[r2SCAN-D4/SMD//B3LYP-D4] hydrolytic cleavage of the Si-C bond in aqueous SiF₃-CH₃ (a cluster representing a low-k OSG dielectric), 1 further explicit water, in pure water, associative path (remark: this method missed its lab check): activation free energy at 25 °C (largest rise from the reactants or any earlier minimum) = 144.0 kJ/mol, decadic logarithm of the Eyring–Polanyi rate per bond in s⁻¹ at 25 °C in neat water = -12.4
[ωB97M-V/SMD//B3LYP-D4] aqueous oxidation of the Si-H bond of Si-H at a corner of a ten-atom cage cut from silicon and capped with H, as on a (111) face (a cluster model of silicon) by H2O2 with HCl, 3 further explicit waters, etchant at 1 mol/L, its parts already together, one-step oxidation (remark: this method missed its lab check; B3LYP-D4 and ωB97M-V disagree, so the saddle may be misplaced; probably too high, as this functional overestimates saddles with a long O-O bond): activation free energy at 25 °C (largest rise from the reactants or any earlier minimum) = 139.8 kJ/mol, log10 of the reaction rate per bond in 1/s from the Eyring equation at 25 °C with the preassociated etchant complex at 1 M = -11.7
[ωB97M-V/SMD//B3LYP-D4] Hf–O cleavage reaction HfF₃–OSi(OH)₃ + HF + H₃O⁺ in water (hafnium silicate cluster model), 3 further explicit waters, etchant at 1 mol/L, its parts already together, an alternative to the lowest path found, a path on which the metal first binds the new group (remark: this method missed its lab check; the metal has fewer neighbors than in many solids, so may react far more easily than its film; the metal may hold too few waters; ωB97M-V's barriers on metals are below measured ones; forms with a further bridge, which can be much lower, were left out): activation free energy at 25 °C (largest rise from the reactants or any earlier minimum) = 30.6 kJ/mol
[r2SCAN-D4/SMD//B3LYP-D4] aqueous-phase attack of the H₂F₃⁻ ion that cleaves the Si–N bond of Si(NHSiH₃)₂(NH₂)-NH₂ (a cluster representing silicon nitride), 3 further explicit waters, etchant at 1 mol/L, a second alternative to the lowest path found, associative path (remark: this method missed its lab check; ωB97M-V's Si-N barriers are far below those from measured etch rates): activation free energy at 25 °C (largest rise from the reactants or any earlier minimum) = 36.6 kJ/mol
[ωB97M-V/C-PCM//B3LYP-D4] the aqueous cleavage of the Si-O bond of Si(CH3)F2-OSiH3 (a cluster model of a low-k organosilicate) by HF with H3O⁺, 3 further explicit waters, etchant at 1 mol/L, its parts already together, associative path (remark: this method missed its lab check): activation free energy at 25 °C (largest rise from the reactants or any earlier minimum) = 84.2 kJ/mol, log10 of the reaction rate per bond in 1/s from the Eyring equation at 25 °C with the preassociated etchant complex at 1 M = -2.0
[LC-ωPBE-D3(BJ)/SMD//B3LYP-D4] Ge-Ge bond of the germanium cluster model GeH(GeH₃)(OH)-GeH₃ undergoing oxidation by H₂O₂ plus NH₃ in aqueous solution, 3 further explicit waters, etchant at 1 mol/L, its parts already together, one-step oxidation (remark: this method missed its lab check; ωB97M-V's barriers for Ge and SiGe are far above those from measured etch rates): activation free energy at 25 °C (largest rise from the reactants or any earlier minimum) = 135.3 kJ/mol, log10 of the reaction rate per bond in 1/s from the Eyring equation at 25 °C with the preassociated etchant complex at 1 M = -10.9
[LC-ωPBE-D3(BJ)/SMD//B3LYP-D4] the aqueous oxidation of the Ge-Si bond of GeH2(SiH3)-SiH3 (a cluster model of SiGe) by H2O2, 2 further explicit waters, etchant at 1 mol/L, multistep oxidation (remark: this method missed its lab check; ωB97M-V's barriers for Ge and SiGe are far above those from measured etch rates): activation free energy at 25 °C (largest rise from the reactants or any earlier minimum) = 158.7 kJ/mol, log₁₀(k_TST/s⁻¹) per bond (25 °C, [etchant] = 1 M) = -15.0
[LC-ωPBE-D3(BJ)/SMD//B3LYP-D4] cleavage of the Ge–O bond of the germanium silicate cluster model GeF₃-OSi(OH)₃ by OH⁻ in water, 3 further explicit waters, etchant at 1 mol/L, an alternative to the lowest path found, associative path (remark: this method missed its lab check; rough, as a constrained structure stands in for a saddle): activation free energy at 25 °C (largest rise from the reactants or any earlier minimum) = 39.3 kJ/mol
[r2SCAN-D4/SMD//B3LYP-D4] the aqueous cleavage of the Si-C bond of Si(OH)2F-CH3 (a cluster model of a low-k organosilicate) by two HF, 3 further explicit waters, etchant at 1 mol/L, its parts already together, associative path (remark: this method missed its lab check; B3LYP-D4 and ωB97M-V disagree, so the saddle may be misplaced): activation free energy at 25 °C (largest rise from the reactants or any earlier minimum) = 125.9 kJ/mol, log10 of the reaction rate per bond in 1/s from the Eyring equation at 25 °C with the preassociated etchant complex at 1 M = -9.3
[r2SCAN-D4/SMD//B3LYP-D4] aqueous etching of the Si–O linkage of the cluster Si(OH)₃-OC(O)CH₃, a model of deposited SiO₂, by HF, 3 further explicit waters, etchant at 1 mol/L, associative path (remark: this method missed its lab check): activation free energy at 25 °C (largest rise from the reactants or any earlier minimum) = 31.7 kJ/mol, log₁₀(k_TST/s⁻¹) per bond (25 °C, [etchant] = 1 M) = 7.2
[ωB97M-V/C-PCM//B3LYP-D4] aqueous cleavage of the Si-Si bond of SiH(OSiH3)2-SiH3 (a cluster model of silicon's native oxide) by acid hydrolysis with H3O⁺, 3 further explicit waters, etchant at 1 mol/L, an alternative to the lowest path found, direct path with no adduct (remark: this method missed its lab check; probably too high, as the hydronium must stay beside the bond): activation free energy at 25 °C (largest rise from the reactants or any earlier minimum) = 187.0 kJ/mol
[LC-ωPBE-D3(BJ)/SMD//B3LYP-D4] H₃PO₄-assisted hydrolysis of the Si–Ge bond in the SiGe cluster model Si(OH)₃-GeH₃ in aqueous solution, 3 further explicit waters, etchant at 1 mol/L, associative path (remark: this method missed its lab check; ωB97M-V's barriers for Ge and SiGe are far above those from measured etch rates): activation free energy at 25 °C (largest rise from the reactants or any earlier minimum) = 102.3 kJ/mol, log₁₀(k_TST/s⁻¹) per bond (25 °C, [etchant] = 1 M) = -5.1